- YSc₃In₂N₆ [C2, no. 5], C on the N site (C_N) (site 1 of 3), substituted fraction x = 1/18: SevenNet-l3i5 (machine-learned potential) substitutional energy 2.3 eV
- Ag₂In [P-62m, no. 189], Al on the In site (Al_In) (site 1 of 2), substituted fraction x = 1/9: r2SCAN+SOC (remark: doubtful: it includes the strain energy of another functional's geometry) substitutional energy 0.0 eV
- niobium monosulfide [P3m1, no. 156], Ce on the Nb site (Ce_Nb), substituted fraction x = 1/18: HSE06 substitutional energy -0.6 eV
- NiAl [I41/amd], Ga substituting for Al, 1 in 18: r2SCAN substitutional energy 0.5 eV
- Ti₂In₅ [P4/mbm, no. 127], Sn on the Ti site (Sn_Ti), substituted fraction x = 1/8: r2SCAN substitutional energy 1.8 eV
- LaPtGe2 [P21/m], Sn substituting for Ge (3-fold site), 1 in 16: vdW-DF3-opt2 (remark: doubtful: it includes the strain energy of another functional's geometry) substitutional energy 0.3 eV
- Cu₁₁Ga₃ [Pm, no. 6], In on the Ga site (In_Ga) (site 1 of 2), substituted fraction x = 1/6: PBEsol substitutional energy 0.7 eV
- La₂Pt₄Al₃Si [P-4m2, no. 115], Ni on the Pt site (Ni_Pt) (site 1 of 3), substituted fraction x = 1/16: r2SCAN+rVV10 substitutional energy 1.5 eV
- Sc4As3Te [P63/mmc], P substituting for As (site 1 of 2), 1 in 18: r2SCAN substitutional energy -0.2 eV
- 4H-niobium diselenide, Br on the Se site (Br_Se) (site 1 of 4), substituted fraction x = 1/24: r2SCAN+D3(BJ) substitutional energy -0.6 eV
- BaPd₆Si₄ [P-6m2, no. 187], Ga on the Si site (Ga_Si) (8-fold site), substituted fraction x = 1/12: optB88-vdW (remark: doubtful: it includes the strain energy of another functional's geometry) substitutional energy -0.4 eV
- CaAsSe₃ [P1, no. 1], Sb on the Se site (Sb_Se) (site 4 of 6), substituted fraction x = 1/18: r2SCAN substitutional energy 1.4 eV